Calculated properties

crystal & symmetry & theory & remark & result \\
\hline
NaAg$_2$HCl$_4$ & Fmm2 & HSE & - & computed least direct gap 4.50 eV; computed band gap with spin-orbit coupling 2.64 eV \\
WMo2 & C2/m & r²SCAN & - & field gradient Vzz (W) -1.86 ×10²¹ V/m²; field gradient's asymmetry (W) 0.02 \\
YSc$_3$C$_2$Te$_2$ & P3m1 & r²SCAN & - & interband ε2 (3 eV) 7.8; interband ε2 (5 eV) 9.3 \\
Ba$_2$PrInSe$_5$ & Cmc2$_1$ & r2SCAN+rVV10 & 4f levels left out & gap slope with pressure -17.0 meV/GPa; computed gap slope with log volume 0.65 eV; computed least direct gap slope with log volume 0.65 eV; hydrostatic bulk modulus 38.1 GPa \\
Ca$_3$Co$_2$H$_{12}$ & P$\bar{3}$m1 & r²SCAN & - & distance to the next valence band 0.00 eV \\
AgAsSe & Pnma & r2SCAN+rVV10 & - & density 5.78 g/cm³ \\
Li$_2$AgTcF$_8$ & Cmmm & HSE & - & computed least direct gap 2.21 eV \\
V5FeRu4 & P4/mmm & r²SCAN & - & interband ε2 (0.5 eV) 76; interband ε2 (0.75 eV) 39; interband ε2 (1 eV) 32; interband ε2 (1.25 eV) 30; interband ε2 (1.5 eV) 28; interband ε2 (2 eV) 31 \\
TlCaTiCl$_6$ & C2/c & r2SCAN+U+rVV10 & - & electron density of states mass 2.8 m_e; effective density of conduction states at 300 K 1.2e+20 per cm³; distance to the next conduction band of its spin 0.00 eV; distance to the conduction bottom of the other spin 0.62 eV; hole mass 6.7 m_e; hole density of states mass 5.8 m_e \\
Cs$_2$AcPu$_2$O$_7$ & P1 & r²SCAN & - & electron effective mass 15.00 electron masses \\
RbNiIO$_6$ & P312 & r²SCAN & - & energy above hull 3 meV/atom; cohesive energy 3.49 eV/atom; density 4.44 g/cm³; formation energy with spin-orbit coupling -0.848 eV/atom \\
Y$_8$RhAu$_2$ & C2/m & r²SCAN & - & magnetisation 0.042 T; spin polarisation at Fermi level 13 % \\